{"formula": "amorphous indium gallium zinc oxide with an atomic ratio of In:Ga:Zn = 1:4:1", "case": "Ga atom (bonded to 5 O; 3.95 Å from the defect) at interstitial H (charge +1; as a hydroxyl; nearest metals Zn at 2.4 Å, Ga at 2.5 Å, Ga at 2.5 Å, In at 2.7 Å and In at 2.8 Å)", "xc": "r2SCAN meta-GGA", "remark": "such values missed their lab check; a learned potential made the glass", "⁷¹Ga quadrupolar coupling constant C_Q [MHz]": 22.7, "EFG tensor asymmetry": 0.35}
{"formula": "amorphous gallium zinc oxide with an atomic Ga:Zn ratio of 5:1", "case": "Ga atom (bonded to 4 O; 3.88 Å from the defect) at an O vacancy with one H 4.0 Å away (charge +1; as H on metal; the missing O was bonded to 3 Ga; the metals nearest to the vacant site are Ga at 1.7 Å, Ga at 2.1 Å, Ga at 2.4 Å, Ga at 3.0 Å and Ga at 3.4 Å)", "xc": "HSE06 on r²SCAN geometries", "remark": "such values missed their lab check; a learned potential made the glass; includes a lasting rearrangement of the glass", "⁷¹Ga quadrupolar coupling constant C_Q [MHz]": -6.4}